Simulation summary

Task: estimate the DD-PBE0 on HSE06 geometries result for sulfur on the oxygen site neighboring fluorine on the oxygen site in alpha-quartz silicon(IV) oxide (space group P3₂21, trigonal) (charge 0, spin 1/2, about C1 symmetry, nucleus: F with 1 Si at 1.58 Å, part of the defect, 2.88 Å from the atom with the most spin) (remark: this charge is never the stable one).
Answer: isotropic ¹⁹F hyperfine coupling constant -4.18 MHz, anisotropic ¹⁹F hyperfine constant b (A∥ = a + 2b) 1.27 MHz and N↑ − N↓ in the atom's Voronoi cell 0.001 electrons

Task: estimate the r2SCAN-D4/SMD//B3LYP-D4 result for HF attack on an AlF₂(H₂O)-OAl(OH)₂(H₂O) cluster representing Al₂O₃ with Al–O bond rupture in aqueous medium (3 further explicit waters, etchant at 1 mol/L, a path on which the metal first binds the new group) (remark: this method missed its lab check; includes the metal's uptake of water; the metal may hold too few waters; forms with a further bridge, which can be much lower, were left out).
Answer: free energy of the pre-reaction complex with respect to the isolated reactants at 25 °C -44.0 kJ mol⁻¹, G(TS1) − G(separated reactants) for Al–F formation at 25 °C -13.8 kJ mol⁻¹, Gibbs free energy change from the separated reactants to the bond-intact intermediate bearing a new non-water ligand on the metal center at 25 °C -62.4 kJ mol⁻¹ and G_rel(TS2) at 25 °C (Al–O bond rupture, isolated reactants = 0) -22.7 kJ mol⁻¹

Q: What does RPBE on rescaled r2SCAN geometries give for the O-S pair (interstitial O and S on Ru's site) in Ru (space group P63/mmc) (96-site supercell) (remark: not checked against measurements; the interaction reaches far, so further shells and periodic images may matter; only an order of magnitude, with no vibrational entropy)?
A: The log10 of the equilibrium association constant K = [XY]/([X][Y]) in dilute solution at 100 °C (pair and free-solute concentrations per host atom) is 17.2 and the log10 of the equilibrium association constant K = [XY]/([X][Y]) in dilute solution at 400 °C (pair and free-solute concentrations per host atom) is 9.6.

Task: estimate the HSE06 result for tin on the indium site neighboring nitrogen on the oxygen site in indium gallium zinc oxide (space group P2/m, monoclinic) (with its cations ordered, on the In site with 6 O neighbours at a mean 2.19 Å and the O site with 1 Ga + 3 In neighbours at a mean 2.15 Å, net spin 1 μB at charge +3 and 2 μB at charge +2, in a metastable form at charge +2) (remark: it has rearranged away from the named sites; one charge is never the lowest (negative U); the pair isn't bound at some charges; such values missed their lab check).
Answer: E(q = +3, Req of q = +2) − E(q = +3, Req of q = +3) 1.35 eV